Crystal & Space group & Functional & Remark & Result \\
\hline
trigonal CaMg2Sb2(0001)/cubic Li2Se(110) interface, coincidence cell 3 & - & r2SCAN+rVV10 & - & work of separation 0.737 J m⁻²; minimum interfacial distance 2.58 angstrom; interface dipole Δ 0.0754 eV \\
I4/mcm BaTe2(100) on Fddd BaAu2P4(111) & - & r2SCAN+rVV10 & - & work of separation 1.00 J m⁻²; minimum interfacial distance 2.56 angstrom \\
(02-21) Ca2MgNi16 surface & R3m, No. 160 & r2SCAN & - & surface energy σ 1.9 J m⁻² \\
CaC4O4 & I41/amd, No. 141 & an optimally tuned hybrid (PBE-based) & - & calculated Eg^dir − Eg (optimally tuned hybrid) 0.07 eV; tuned fraction of short-range exact exchange 45.1 %; ⟨r²⟩ − ⟨r⟩² of the Wannier function used for tuning 2.47 Å² \\
cubic Si(110)/cubic Sc2O3(110) junction & - & r2SCAN+rVV10 with HSE06 band edges & - & VBM of Si relative to Sc2O3 3.55 eV; CBM of Si relative to Sc2O3 -1.02 eV \\
Fm-3m NbN(100) on Pm-3m TiIr3(100) & - & r2SCAN+rVV10 & - & work of separation 3.75 J m⁻²; minimum interfacial distance 2.21 angstrom; work function of NbN minus that of TiIr3 -1.86 eV \\
SiO2/HfO2 (amorphous, dipole layer: Zr oxide) & - & r2SCAN & a learned potential made the glass & change in threshold voltage -0.075 V; increase in stack thickness 2.63 angstrom; energy difference ΔE per cation relative to the parent oxide crystal 0.368 eV \\
BN/HfS2 vdW heterojunction & - & r2SCAN+rVV10 with HSE06 band edges & this method failed a lab check: barrier for holes & VBM of HfS2 relative to BN -0.200 eV \\
P3121 Te(10-10) on I-42d CuGaS2(110) & - & r2SCAN+rVV10 with HSE06 band edges & - & VBM of Te relative to CuGaS2 0.770 eV; CBM of Te relative to CuGaS2 -1.00 eV \\
tetragonal ZnSnAs2(110)/rhombohedral AlF3(10-14) junction & - & r2SCAN+rVV10 with HSE06 band edges & - & VBM of ZnSnAs2 relative to AlF3 7.06 eV; CBM of ZnSnAs2 relative to AlF3 -3.04 eV \\
PtTeSe on WSeS & - & r2SCAN+rVV10 with HSE06 band edges & - & CBM of PtTeSe relative to WSeS -0.507 eV \\
In0.1875Al0.5625Ga0.25Sb/Al0.125Ga0.875As0.0625Sb0.9375 on GaAs0.0625Sb0.9375(001) & - & HSE06+SOC & - & CBM of Al0.125Ga0.875As0.0625Sb0.9375 relative to In0.1875Al0.5625Ga0.25Sb -0.383 eV; VBM of In0.1875Al0.5625Ga0.25Sb relative to Al0.125Ga0.875As0.0625Sb0.9375 -0.0808 eV; calculated bandgap of In0.1875Al0.5625Ga0.25Sb 1.16 eV; calculated bandgap of Al0.125Ga0.875As0.0625Sb0.9375 0.699 eV \\